At the r2SCAN level, orthorhombic BaZnGa₂Ge (barium zinc gallium germanide) (F222) (F222 order) shows a density of electronic states g(E) within roughly 0.4 eV on either side of the Fermi level of 0.304 states/eV per atom and a relative energy vs. I4̄m2 ordering of -8.742 meV per atom.